Computed values

ScTa4C4 (scandium tantalum carbide) in C2/m, #12 by r2SCAN → shear modulus 164 GPa, Young modulus 404 GPa
YS2 (yttrium sulfide) in P21/c, #14 by r2SCAN → bulk modulus K 85 GPa
Ni5Si3 in P63/mcm by r2SCAN → bulk modulus K 188 GPa
La3Ir2Zn3 intermetallic in Cmcm, #63 by r2SCAN → E_form -0.6 eV atom⁻¹
K4ZnBi2 intermetallic in C2221, #20 by r2SCAN+rVV10 → theoretical density 3.81 g/cm^3, energy above the lowest-energy combination of other phases -25 meV/atom, energy of cohesion 1.96 eV atom⁻¹
ZnAl2SnP4 (zinc aluminum tin phosphide) in I-42m, #121 by an optimally tuned hybrid (PBE-based) → optimally tuned short-range exact-exchange fraction 24.4 %, ⟨r²⟩ − ⟨r⟩² of the Wannier function used for tuning 2.94 Å²
rhombohedral BiFeO3 in R3c by r2SCAN → theoretical density 8.34 g/cm^3, energy above the lowest-energy combination of other phases 8 meV/atom, energy of cohesion 4.57 eV atom⁻¹; vs observed: density 8.331 g/cm³ (perovskite, from unit-cell volume)
beta-Mn-type Mo3Al2C(210) surface by r2SCAN → E_vac − EF 4.3 eV
Y4TaN5 in I4 by r2SCAN → line resistivity at 8 nm linewidth and 300 K (square cross-section, r2SCAN) 39.8 μΩ·cm
ZrFe3 intermetallic in R-3m, #166, start: PBEsol by G0W0 from PBEsol → inelastic lifetime τ of 2 eV electrons from PBEsol-based G0W0 3.7 fs, electron inelastic mean free path at 2 eV (G0W0 on top of PBEsol) 0.6 nm, PBEsol+G0W0 quasiparticle lifetime of holes 2 eV below the Fermi level 3.3 fs, inelastic mean free path λh for holes at 2 eV from one-shot GW with a PBEsol starting point 0.4 nm, electron inelastic mean free path at 5 eV (G0W0 on top of PBEsol) 0.4 nm, ratio of majority-spin to minority-spin electron inelastic mean free paths at 2 eV (G0W0 on PBEsol) 3.7
FeS2O6 in P-1, #2 by r2SCAN+U → net spin moment 0.0 μB/atom
Na5AsSe4Br2 in Amm2, #38 by r2SCAN+rVV10 → E_form -1.1 eV atom⁻¹